post-perovskite magnesium metagermanate, niobium dopant on a germanium site (Nb<sub>Ge</sub>), 1 in 6
functional: AM05
net spin moment of the cell: 0.960 μB
largest spin moment on one atom: 0.680 μB